Computed values

When MoOBr3 adsorbed on Mo(321) is calculated with r2SCAN+rVV10//rev-vdW-DF2 (remark: the same calculation in rev-vdW-DF2 missed its lab check on binding energies; some starts fell apart, so it may be short-lived), the ΔG_ads (harmonic approximation, 200 °C, 10 Pa) is -5.85 eV, the ΔG_ads (harmonic approximation, 300 °C, 10 Pa) is -5.55 eV and the ΔG_ads (harmonic approximation, 400 °C, 10 Pa) is -5.24 eV. We ran RPBE//rev-vdW-DF2 on CH₃CHCH₂* on Ru(10-15) (remark: the same calculation in rev-vdW-DF2 missed its lab check on binding energies) and found that its ΔG_ads (harmonic approximation, 200 °C, 10 Pa) is 0.30 eV, its ΔG_ads (harmonic approximation, 300 °C, 10 Pa) is 0.55 eV and its ΔG_ads (harmonic approximation, 400 °C, 10 Pa) is 0.80 eV. We ran r2SCAN+rVV10//rev-vdW-DF2 on a Si₂H₆ surface species on tetragonal MoSi₂(110) with Mo and Si in the outermost layer (remark: the same calculation in rev-vdW-DF2 missed its lab check on binding energies; an adsorbate has partly split) and found that its ΔG_ads (harmonic approximation, 200 °C, 10 Pa) is -1.04 eV, its ΔG_ads (harmonic approximation, 300 °C, 10 Pa) is -0.78 eV and its ΔG_ads (harmonic approximation, 400 °C, 10 Pa) is -0.52 eV.